Formula, Symmetry, System, Functional, Result
ordered Mg₀.₅Zn₀.₅PbTe₂, R3m, -, DFT (r2SCAN), directional harmonic mean hole mass ⟨1/mh*⟩⁻¹ 0.602 mₑ
HfNiP, P-6m2, "+2.4% biaxial strain in the (0001) plane, other dimensions held", DFT (r2SCAN), average distance from each atom to its closest neighbor 2.413 Å; minimum distance from P to its nearest neighbors 2.200 Å; maximum distance from P to its first-shell neighbors 2.200 Å